TlSn$_2$SbO$_8$ in #65 / DFT-r2SCAN / energy of formation: -1.53 eV/atom
CaCr$_2$(PO$_4$)$_2$ in #2 / r2SCAN+U / energy of formation: -2.60 eV/atom
Pd$_6$PtAg$_5$ in #71 / DFT-r2SCAN / energy of formation: -0.04 eV/atom
La$_2$ScIr$_4$Si$_3$ in #115 / DFT-r2SCAN / energy of formation: -1.09 eV/atom